Simulation summary

According to DFT-r2SCAN, Sr₅Sm₂O₈ [#164] (remark: 4f levels left out) has a calculated Eg of 4.00 eV. At the r2SCAN+rVV10 level, CsSb₂F₁₁ [#14] shows a calculated Eg of 5.65 eV. According to DFT-HSE06, Sr₂MgP₂ [#14] has a calculated Eg of 2.23 eV. According to DD-r2SCANH with spin-orbit coupling, CuGaI₄ [#82] has a calculated Eg of 3.08 eV. According to DFT-HSE06, CsSn [#88] has a calculated Eg of 1.14 eV. According to rev-vdW-DF2, TlHg₂AuO₄ [#2] has a calculated Eg of 0.48 eV. At the DFT-HSE06 level, PaCl4F [I4/m] shows a calculated Eg of 3.98 eV. According to r2SCAN+rVV10, silver tetrabromomercurate [#65] has a calculated Eg of 0.96 eV. According to r2SCAN+rVV10, Na₂Ti₅O₈N₂ [#8] has a calculated Eg of 2.39 eV. According to r2SCANh, LuCu2ScO4 [P-3m1] has a calculated Eg of 3.48 eV. At the DFT-HSE06 level, half-Heusler LiCaAs shows a calculated Eg of 2.43 eV. In the lab, Sb2Te3 (R-3m) shows a band gap of 0.3 eV (rhombohedral). According to vdW-DF3-opt2, rhombohedral Sb2Te3 [R-3m] has a calculated Eg of 0.00 eV.